Computed values

PET-MAD-S 1.6 (machine-learned potential) run on Cd3F2Br4 [I4/mmm] finished: K_0 = 31 GPa
GFN1-xTB (tight binding) run on In₄As₃P [P4̄3m] finished: K_0 = 56 GPa
MACE-MPA-0 (machine-learned potential) run on RhCo2 [P-6m2] finished: K_0 = 220 GPa
PET-OMat-S (machine-learned potential) run on Si₇C₆Ge [Cm] finished: K_0 = 175 GPa
PET-OMat-S (machine-learned potential) run on Ni₂GeSi [P2₁] finished: K_0 = 145 GPa
PBEsol run on In₂Ga₄N₃As₃ [Cm] finished: K_0 = 77 GPa
PBE run on InN [F-43m] finished: K_0 = 121 GPa [measured: InN (wurtzite, P63mc): bulk modulus = 140 GPa (300 K, adiabatic, derived from measured elastic constants)]
PET-MAD-S 1.6+D3(BJ) (machine-learned potential) run on InSbSe3 [R3m] finished: K_0 = 39 GPa
rev-vdW-DF2 run on WMoPt₂ [Pmm2] finished: K_0 = 299 GPa
MACE-MPA-0 (machine-learned potential) run on Mg₂PCl [P6̄m2] finished: K_0 = 53 GPa
PET-OMat-S (machine-learned potential) run on Sc3Ga2N5 [C2/m] finished: K_0 = 194 GPa
PBEsol run on Sc₃In₂N₅ [Immm] finished: K_0 = 199 GPa
EAM (force field) run on Fe₂Ni₃ [Immm] finished: K_0 = 147 GPa
PBEsol run on K2Na3Cl5 [I4/mmm] finished: K_0 = 21 GPa
r2SCAN run on defect chalcopyrite ZnAl₂Se₄ finished: K_0 = 45 GPa [measured: bulk modulus = 43.7 GPa (defect chalcopyrite, second-order Birch-Murnaghan fit, high-pressure X-ray diffraction)]
MACE-MPA-0 (machine-learned potential) run on Sn₂CGe [R3m] finished: K_0 = 73 GPa
SevenNet-l3i5 (machine-learned potential) run on Al₈P₄SbAs₃ [R3m] finished: K_0 = 67 GPa
PET-OMat-S (machine-learned potential) run on CdHgZnS₃ [P3m1] finished: K_0 = 55 GPa
PBEsol run on Sc [Fm-3m] finished: K_0 = 54 GPa [measured: Sc (α, close-packed hexagonal, P63/mmc): bulk modulus = 56.6 GPa (300 K)]
MACE-MPA-0 (machine-learned potential) run on LuYB₈ [Pmc2₁] finished: K_0 = 190 GPa
GFN1-xTB (tight binding) run on diamond-cubic Ge finished: K_0 = 69 GPa [measured: bulk modulus = 77.2 GPa]
PBEsol run on Sc₃Al₂GaN₆ [C2/m] finished: K_0 = 219 GPa
WC run on ZnCdO₂ [P4̄m2] finished: K_0 = 125 GPa
PET-OMat-S (machine-learned potential) run on Fe₂NiB₃ [Cmcm] finished: K_0 = 257 GPa
PBE run on ZrAsPS₆ [Pm] finished: K_0 = 17 GPa
MACE-MPA-0 (machine-learned potential) run on HfZrGe2O8 [I-4] finished: K_0 = 210 GPa
PBE run on In₂GaSb₃ [I4̄m2] finished: K_0 = 39 GPa
PET-OMat-S (machine-learned potential) run on MnCo₃ [Pm3̄m] finished: K_0 = 112 GPa
PET-OMat-S (machine-learned potential) run on NaLi₆Sc [R3̄m] finished: K_0 = 15 GPa
SevenNet-0 (machine-learned potential) run on Ga2AlP2As [Cm] finished: K_0 = 75 GPa
PET-OMat-S (machine-learned potential) run on TaW₂Mo₂ [C2/m] finished: K_0 = 257 GPa
PET-OMAD-S+D3(BJ) (machine-learned potential) run on Bi₈TeSe₅ [P2/m] finished: K_0 = 46 GPa